Simulation summary

## Zr in P63/mmc, dissolved Ga
r2SCAN results
remark: this method missed its lab check on differences between solutes
activation energy for vacancy-mediated diffusion at equilibrium, referenced to the most stable site: 3.19 eV

## Zr at the coincidence interface of Mo(110) with N-terminated TiN(111), substituting on the most compressed Mo site, one solute atom per 0.98 nm², matched at 14:13 surface cells, rotated by 0.8°, TiN strained by 0.2% and -2.7%
r2SCAN results
remark: not checked against measurements; an idealized interface, with no sites tried inside the TiN
segregation energy relative to a substitutional site in bulk Mo (negative = favorable segregation): -1.39 eV

## gaseous SbO(OH)2, name: dihydroxooxoantimony
G0W0@ωB97X-D3(BJ)//ωB97X-D3(BJ) results
remark: not checked against measurements
BE of occupied level 7 (levels counted from the highest, degeneracies grouped): 14.7 eV
BE of occupied level 8 (levels counted from the highest, degeneracies grouped): 15.6 eV
BE of occupied level 9 (levels counted from the highest, degeneracies grouped): 17.2 eV
BE of occupied level 10 (levels counted from the highest, degeneracies grouped): 19.2 eV
BE of occupied level 11 (levels counted from the highest, degeneracies grouped): 28.2 eV
BE of occupied level 12 (levels counted from the highest, degeneracies grouped): 30.5 eV

## prereaction complex for the ligand exchange WHF5(g) + AlH3(g) → WH2F4(g) + AlH2F(g), spin multiplicity 1
PBE0-D3(BJ)//ωB97X-D3(BJ) results
remark: not checked against measurements
enthalpy relative to the separated reactants at 298 K: -106.2 kJ mol⁻¹